Calculated properties

amorphous InGaZnO4, O atom (bonded to 3 In and 1 Ga; 3.81 Å from the defect) at an O vacancy holding one H (charge -1; as H on metal; the missing O was bonded to 1 In and 3 Zn; nearest metals In at 1.4 Å, Zn at 2.2 Å, Zn at 2.4 Å, Zn at 3.0 Å and In at 3.2 Å) / r²SCAN (remark: such values missed their lab check; a learned potential made the glass; metals trap two of the electrons, and in HSE06 such forms are almost never as stable as charge +1; includes a lasting rearrangement of the glass) / electric quadrupole coupling constant C_Q of the O-17 nucleus -1.55 MHz / quadrupole asymmetry parameter η 0.88
amorphous In-Ga-Zn-O (In:Ga:Zn = 5:1:3), O atom (bonded to 1 In and 2 Zn at 1.87 to 2.15 Å), undefected host, quenched structure no. 2 / r²SCAN (remark: such values missed their lab check; a learned potential made the glass) / electric quadrupole coupling constant C_Q of the O-17 nucleus 2.62 MHz / quadrupole asymmetry parameter η 0.46